Simulation summary

zinc-blende GaAs (F-43m), interstitial O, charge 0, atom: As with 1 O at 1.76 Å and 3 Ga at 2.43 to 2.45 Å, 1.8 Å from the defect; HSE06 ΔSCF on r2SCAN geometries (remark: such values missed their lab check; one k-point can split like atoms by about 0.3 eV; r2SCAN's shift here is within 25% of that measured for like bonds); As 3d core-level binding energy shift from the defect-free crystal 0.59 eV